Calculated properties

amorphous Si3N4 film surface with NH2 and NH site densities of 4.3 and 4.3 nm⁻², respectively, reaction phenol → OPh* + H* (by O-H scission, opening one of the surface's Si-N bonds), A = 1.16 nm², P = 10 Pa / transition-state theory on HSE06-D3(BJ)//r2SCAN+rVV10 (remark: r2SCAN+rVV10 missed its lab check on sticking probabilities; its edge-sharing tetrahedra may be unusually reactive; one patch of a glass that a learned potential made; the product can fall back, so it assumes a further step that takes 1 s; the slab has a lower form) / log10 of the net rate per site in s⁻¹ at 150 °C, ignoring competing reactions -2.7 / log10 of the net rate per site in s⁻¹ at 250 °C, ignoring competing reactions -2.2 / log10 of the net rate per site in s⁻¹ at 350 °C, ignoring competing reactions -2.8 / log10 of the net rate per site in s⁻¹ at 450 °C, ignoring competing reactions -4.2
bare Mo(110), reaction MoOCl4 → MoOCl3* + Cl* at a full inhibitor layer of acetylacetone (enol) (bound by Hacac → C5H7O2* + ½ H2; 3.3 per nm²), 1.54 nm² cell, gas at 10 Pa / transition-state theory on optB88-vdW//r2SCAN+rVV10 (remark: not checked against measurements; a product has no bond to the surface, and might desorb; an unconfirmed saddle; each molecule is taken to wait as the bound ion; the adsorbed precursor is ionized, so this holds only at about one per cell; the product can fall back, so it assumes a further step that takes 1 s; with estimated vibrations) / log10 of the net rate per site in s⁻¹ at 250 °C, ignoring competing reactions -5.0 / log10 of the net rate per site in s⁻¹ at 400 °C, ignoring competing reactions -4.2 / log10 of the net rate per site in s⁻¹ at 550 °C, ignoring competing reactions -5.1
amorphous Al2O3 surface with an OH density of 7.2 nm⁻², reaction AsH3 → AsH2* + H*, A = 1.11 nm², P = 10 Pa / transition-state theory on r2SCAN+rVV10 (remark: this method missed its lab check on sticking probabilities; one patch of a glass that a learned potential made; the product can fall back, so it assumes a further step that takes 1 s; the slab has a lower form; with estimated vibrations) / log10 of the net rate per site in s⁻¹ at 150 °C, ignoring competing reactions -29.7 / log10 of the net rate per site in s⁻¹ at 250 °C, ignoring competing reactions -26.1 / log10 of the net rate per site in s⁻¹ at 350 °C, ignoring competing reactions -23.7 / log10 of the net rate per site in s⁻¹ at 450 °C, ignoring competing reactions -21.9
amorphous HfO2 surface with an OH density of 6.7 nm⁻², reaction Hf(NMe2)4 → HfC8H24N4(H)* (in which the surface's O-H bond parts, with what it took from the surface in brackets; Hf(NMe2)4 = tetrakis(dimethylamido)hafnium) at a full inhibitor layer of (diethylamino)trimethylsilane (bound by SiMe3(NEt2) + H* → SiC3H9* + C4H11N; 2.5 per nm²), A = 1.19 nm², P = 10 Pa / transition-state theory on r2SCAN+rVV10 (remark: not checked against measurements; a product has no bond to the surface, and might desorb; one patch of a glass that a learned potential made; the product can fall back, so it assumes a further step that takes 1 s; with estimated vibrations) / log10 of the net rate per site in s⁻¹ at 150 °C, ignoring competing reactions -13.7 / log10 of the net rate per site in s⁻¹ at 250 °C, ignoring competing reactions -15.1 / log10 of the net rate per site in s⁻¹ at 350 °C, ignoring competing reactions -16.0
TiN (100), bare, reaction Ru(EtCp)2 → C14H17Ru* + H* (by C-H scission, on the surface's metal atoms; Ru(EtCp)2 = bis(ethylcyclopentadienyl)ruthenium) at a full inhibitor layer of N,N-dimethylaniline (bound by PhNMe2 → C8H10N* + ½ H2; 2.2 per nm²), A = 1.78 nm², P = 10 Pa / transition-state theory on optB88-vdW//r2SCAN+rVV10 (remark: not checked against measurements; a higher saddle may lie on the way; assumes that the H is carried off; its electronic state is in doubt; with estimated vibrations) / log10 of the net rate per site in s⁻¹ at 150 °C, ignoring competing reactions -26.3 / log10 of the net rate per site in s⁻¹ at 250 °C, ignoring competing reactions -21.4 / log10 of the net rate per site in s⁻¹ at 350 °C, ignoring competing reactions -18.1
hydroxylated monoclinic ZrO2(-111) facet bearing 4.5 bridging OH groups per square nanometer, reaction O-H* + Ru(EtCp)2 → O-Ru(EtCp)* + EtCpH (Ru(EtCp)2 = bis(ethylcyclopentadienyl)ruthenium) at a full inhibitor layer of bis(dimethylamino)dimethylsilane (bound by SiMe2(NMe2)2 + H* → SiC4H12N* + C2H7N; 2.3 per nm²), less one molecule per cell,, A = 1.33 nm², P = 10 Pa / transition-state theory on rev-vdW-DF2//r2SCAN+rVV10 (remark: not checked against measurements; with estimated vibrations) / log10 of the net rate per site in s⁻¹ at 150 °C, ignoring competing reactions -21.8 / log10 of the net rate per site in s⁻¹ at 250 °C, ignoring competing reactions -18.0 / log10 of the net rate per site in s⁻¹ at 350 °C, ignoring competing reactions -15.4
model SiOCH: methylated a-SiO2, 2.8 Si-CH3 nm⁻², 1.4 OH nm⁻², reaction O-H* + TiBr4 → O-TiBr3* + HBr at a full inhibitor layer of (dimethylamino)trimethylsilane (bound by SiMe3(NMe2) + H* → SiC3H9* + C2H7N; 0.7 per nm²), A = 1.45 nm², P = 10 Pa / transition-state theory on r2SCAN+rVV10 (remark: not checked against measurements; one patch of a glass that a learned potential made; the slab may have a lower form; with estimated vibrations) / log10 of the net rate per site in s⁻¹ at 250 °C, ignoring competing reactions -4.7 / log10 of the net rate per site in s⁻¹ at 400 °C, ignoring competing reactions -3.7 / log10 of the net rate per site in s⁻¹ at 550 °C, ignoring competing reactions -3.0
clean (111) facet of Cu, reaction [C6H6N]* + Hf(MeCp)2Me(OMe) → Me* + [C6H6N]Hf(MeCp)2(OMe) (Hf(MeCp)2Me(OMe) = methoxo(methyl)bis(methylcyclopentadienyl)hafnium) at a full inhibitor layer of aniline (bound by aniline → C6H6N* + ½ H2; 5.4 per nm²), less one molecule per cell,, A = 1.48 nm², P = 10 Pa / transition-state theory on optB88-vdW//r2SCAN+rVV10 (remark: not checked against measurements; a higher saddle may lie on the way; a surface atom is drawn up, over an unknown barrier; an inhibitor lifts off the surface, over an unknown barrier; from a constrained structure, not a true saddle; the separated products may be too high; with estimated vibrations) / log10 of the net rate per site in s⁻¹ at 150 °C, ignoring competing reactions -14.2 / log10 of the net rate per site in s⁻¹ at 250 °C, ignoring competing reactions -10.9 / log10 of the net rate per site in s⁻¹ at 350 °C, ignoring competing reactions -8.8
amorphous TiO2 surface with an OH density of 4.1 nm⁻², reaction O-H* + Ru(tmm)(CO)3 → O-Ru(CO)3(tmm·H)* (Ru(tmm)(CO)3 = tricarbonyl(trimethylenemethane)ruthenium) at a full inhibitor layer of butanethiol (bound by BuSH + OH* → C4H9S* + H2O; 2.7 per nm²), less one molecule per cell,, A = 1.46 nm², P = 10 Pa / transition-state theory on r2SCAN+rVV10 (remark: not checked against measurements; one patch of a glass that a learned potential made; the product can fall back, so it assumes a further step that takes 1 s; with estimated vibrations) / log10 of the net rate per site in s⁻¹ at 150 °C, ignoring competing reactions -6.1 / log10 of the net rate per site in s⁻¹ at 250 °C, ignoring competing reactions -6.4 / log10 of the net rate per site in s⁻¹ at 350 °C, ignoring competing reactions -7.6
Si(100)-(2×1), with one H on each dimer atom, reaction Si-H* + PCl3 → Si-Cl* + PHCl2, 1.18 nm² cell, gas at 10 Pa / transition-state theory on HSE06-D3(BJ)//r2SCAN+rVV10 (remark: r2SCAN+rVV10 missed its lab check on sticking probabilities) / log10 of the net rate per site in s⁻¹ at 150 °C, ignoring competing reactions -10.5 / log10 of the net rate per site in s⁻¹ at 250 °C, ignoring competing reactions -8.4 / log10 of the net rate per site in s⁻¹ at 350 °C, ignoring competing reactions -6.9 / log10 of the net rate per site in s⁻¹ at 450 °C, ignoring competing reactions -5.8
bare Ru(0001), reaction HfCp(NMe2)3 → Hf(C5H5)(NMe2)2* + NMe2* (HfCp(NMe2)3 = (cyclopentadienyl)tris(dimethylamido)hafnium) at a full inhibitor layer of 1,2,4-triazole (bound by triazole → C2H3N3*; 3.8 per nm²), less one molecule per cell,, 1.57 nm² cell, gas at 10 Pa / transition-state theory on optB88-vdW//r2SCAN+rVV10 (remark: not checked against measurements; an unconfirmed saddle; the product can fall back, so it assumes a further step that takes 1 s; with estimated vibrations) / log10 of the net rate per site in s⁻¹ at 150 °C, ignoring competing reactions -9.7 / log10 of the net rate per site in s⁻¹ at 250 °C, ignoring competing reactions -11.7 / log10 of the net rate per site in s⁻¹ at 350 °C, ignoring competing reactions -13.1
amorphous Ta2O5 surface with an OH density of 4.7 nm⁻², reaction [C5H7O2]* + Ru(tmm)(CO)3 → [C5H7O2]Ru(tmm)(CO)2* + CO (Ru(tmm)(CO)3 = tricarbonyl(trimethylenemethane)ruthenium) at a full inhibitor layer of acetylacetone (enol) (bound by Hacac + OH* → C5H7O2* + H2O; 3.1 per nm²), A = 1.27 nm², P = 10 Pa / transition-state theory on HSE06-D3(BJ)//r2SCAN+rVV10 (remark: not checked against measurements; an unconfirmed saddle; one patch of a glass that a learned potential made; the slab has a lower form; with estimated vibrations) / log10 of the net rate per site in s⁻¹ at 150 °C, ignoring competing reactions -19.6 / log10 of the net rate per site in s⁻¹ at 250 °C, ignoring competing reactions -16.0 / log10 of the net rate per site in s⁻¹ at 350 °C, ignoring competing reactions -13.5